{"formula": "Si(001) 2×1 surface without co-adsorbates", "case": "reaction PCl2* → PCl* + Cl* (decomposition of an adsorbed fragment; the group's Cl moves to a surface Si atom that is two bonds from its site, and its P atom bonds to a surface Si atom that is two bonds from its site) at the two atoms of one dimer (Si-PCl2 and Si-Cl), surface supercell of 2.36 nm²", "xc": "r2SCAN+rVV10", "remark": "a bare dimer is flat rather than buckled in some state", "zero-point correction to the activation barrier [eV]": -0.02, "zero-point correction to the reaction energy [eV]": 0.02}
{"formula": "α-cristobalite SiO2(101) with a surface fluorine density of 4.9 nm⁻²", "case": "etch step (*O)3SiF + CH3F(g) → (*O)2SiF2 + *OCH3 (CH3F breaking the Si-O back bond), in-plane cell area of 1.63 nm²", "xc": "r2SCAN+rVV10", "zero-point correction to the activation barrier (from the adsorbed state) [eV]": -0.05, "zero-point correction to the transition-state energy (relative to the separated reactants) [eV]": -0.03, "zero-point correction to the adsorption energy before reaction [eV]": 0.03, "zero-point correction to the reaction energy (from the separated reactants to the product) [eV]": 0.07}